Simulation summary

- magnesium cadmium sulfide MgCdS2 [P3m1, trigonal], (11-20)-oriented surface, 8.2 Å film: PBE mean nearest-neighbour distance 2.436 Å, film thickness (nucleus to nucleus) 6.637 Å, separation of the closest pair of atoms 2.385 Å
- Sn2CGe [P-4m2, tetragonal], Sb on the Sn site (SbSn), 1 in 16: r2SCAN electronic DOS in a window of about ±0.4 eV centered on the Fermi energy 0.147 states/eV per atom
- SnSeTe, As on the Se site (AsSe) in a sheet, 14.3% As: r2SCAN electronic DOS in a window of about ±0.4 eV centered on the Fermi energy 0.315 states/eV per atom
- bcc Fe [Im-3m]: PBEsol electronic DOS in a window of about ±0.4 eV centered on the Fermi energy 0.940 states/eV per atom, spin polarization P close to the Fermi level 34.02 %, maximum local spin moment 2.195 μ_B; vs experiment: ordered moment = 2.2 μB (bcc, for Fe, 0 K, neutron diffraction)
- Hf4ZrTi2IrSi8 [Pm, monoclinic], Al on the Si site (AlSi) (site 8 of 8), 1 in 16: PBEsol electronic DOS in a window of about ±0.4 eV centered on the Fermi energy 0.423 states/eV per atom
- Hf2S2TeSe [P-1, triclinic]: r²SCAN+D3(BJ) mean Te–neighbor distance (3 nearest neighbors) 2.883 Å
- RhCd2 [P4/mmm], under -0.8% of biaxial strain in the (001) plane: RPBE electronic DOS in a window of about ±0.4 eV centered on the Fermi energy 0.374 states/eV per atom
- tantalum hemicarbide(001) slab [Pbcn, orthorhombic], 5.4 Å film: WC electronic DOS in a window of about ±0.2 eV centered on the Fermi energy 0.837 states/eV per atom
- GeSiO4(001) slab [P-42_1m, tetragonal], 11.2 Å film: HSE06@PBE calculated lowest direct band-gap energy E_dir 2.886 eV
- indium aluminum arsenide In4AlAs5 [R3m, rhombohedral]: PBEsol (remark: without LO-TO splitting) maximum zone-center phonon frequency (no LO-TO splitting) 350 1/cm
- HfMoN2 [P-6m2], (11-20) surface, 6.0 Å film: PBE surface energy 1.52 J/m^2
- gallium aluminum oxide GaAlO3 [Cc, monoclinic], P on the O site (PO) (next to 1 Al and 2 Ga), 1 in 24: PBEsol lattice parameter a 9.817 Å, unit-cell edge length b 5.684 Å, c 5.070 Å, doped-site bond distance d_avg, averaged over the 3 nearest neighbours 2.279 Å, change in cell volume per atom 2.003 %
- BaSr3O2I4 [Cm, monoclinic]: PBE E_mix (ref. Sr2OI2 and Ba2OI2, both Ibam) 2.682 meV atom⁻¹
- bismuth tantalate [I4_1/amd, tetragonal]: PBE lattice parameter a 7.532 Å, c 6.849 Å, ρ_calc 7.760 g/cm³, mean nearest-neighbour distance 1.954 Å, separation of the closest pair of atoms 1.866 Å; vs experiment: BiTaO4 (phase not stated): density = 9.149 g/cm³ (from XRD lattice parameters)
- LaLuSc2Al4O12 [C2/m, monoclinic]: MACE-MPA-0 (machine-learned potential) V/N 11.4 Å3/atom
- Pt10Cd2AsP [I4/mmm, tetragonal]: PBE E_mix (ref. Pt5CdAs and Pt5CdP, both P4/mmm) 4.841 meV atom⁻¹
- In5Ga3P4Sb4 [Pm, monoclinic]: MACE-MPA-0 (machine-learned potential) enthalpy of formation -0.16 eV atom⁻¹
- HgCdSe2, (11-20) film, about 9 Å thick: PBEsol electron affinity (EA) 4.67 eV
- Ag-Mg compound AgMg3 [P6_3/mmc, hexagonal], (0001)-oriented surface, 12.2 Å film: PBEsol electron work function 3.95 eV
- GaS, Br substituting for S in a sheet, 1 in 18: PBE (remark: doubtful) electron work function 3.77 eV
- Mn-Fe compound MnFe6 [C2/m, monoclinic], (100)-oriented surface, 8.7 Å film: r2SCAN electronic DOS in a window of about ±0.2 eV centered on the Fermi energy 0.815 states/eV per atom, spin polarization P close to the Fermi level -5.07 %, maximum local spin moment 2.939 μ_B
- TaNbAsP [Pc, monoclinic]: PBE enthalpy of formation -0.79 eV atom⁻¹
- A-gadolinium(III) oxide(0001) slab, 17.9 Å film: MACE-MPA-0 (machine-learned potential) surface energy 0.79 J/m^2
- LiCrSSe [R3m, rhombohedral], neutral Li self-interstitial (Li(i)), 28-atom cell: r2SCAN net spin magnetic moment per cell 22 μ_B, maximum local spin moment 3.206 μ_B